{"compound": "clean (110) facet of W", "system": "reaction [C4H9S]* + AlMe2(OiPr) → Me* + [C4H9S]AlMe(OiPr) (AlMe2(OiPr) = isopropoxodimethylaluminium) at a full inhibitor layer of butanethiol (bound by BuSH → C4H9S* + ½ H2; 6.1 per nm²), less one molecule per cell,, 1.48 nm² slab cell, gas phase at 10 Pa", "method": "transition-state theory on optB88-vdW//r²SCAN+rVV10", "remark": "not checked against measurements; from a constrained structure, not a true saddle; the reference layer relaxed to a lower form; with estimated vibrations", "log10 of the rate constant from the adsorbed state in s⁻¹ at 250 °C": 1.2}
{"compound": "clean (111) facet of Cu", "system": "reaction [C2H5O]* + HfCl4 → Cl* + [C2H5O]HfCl3 at a full inhibitor layer of ethanol (bound by EtOH → C2H5O* + ½ H2; 4.7 per nm²), 1.48 nm² slab cell, gas phase at 10 Pa", "method": "transition-state theory on optB88-vdW//r²SCAN+rVV10", "remark": "not checked against measurements; a lower path may exist; from a constrained structure, not a true saddle; the top may be a constrained point on the way into the layer; with estimated vibrations", "log₁₀ of the net reaction rate per surface site (s⁻¹) at 150 °C, side reactions ignored": 1.0, "log₁₀ of the net reaction rate per surface site (s⁻¹) at 250 °C, side reactions ignored": 0.8, "log₁₀ of the net reaction rate per surface site (s⁻¹) at 350 °C, side reactions ignored": 0.7}